Calculated properties

formula	space group	method	result
Mn3Pd3Pt2	No. 65	r2SCAN meta-GGA	calculated band gap 0.00 eV
La2MoO6	No. 142	r2SCAN meta-GGA	number of electrons in occupied 5d states per La atom 1.1; centroid of the occupied La 5d PDOS (E_VBM = 0) -1.95 eV; number of electrons in occupied 4f states per La atom 0.2; centroid of the occupied La 4f PDOS (E_VBM = 0) -1.00 eV; number of electrons in occupied 4d states per Mo atom 3.4; centroid of the occupied Mo 4d PDOS (E_VBM = 0) -4.53 eV